Simulation summary

film of BaZnO2 (10-10) on ScNiSb (110), fit 2 by r2SCAN+rVV10 -> work of separation 1.91 J/m², shortest distance across 1.95 Å, interface dipole -2.28 eV
film of LaMg (110) on rhombohedral InSe (0001) by r2SCAN+rVV10 (remark: this method failed a lab check: work of separation) -> work of separation 1.52 J/m²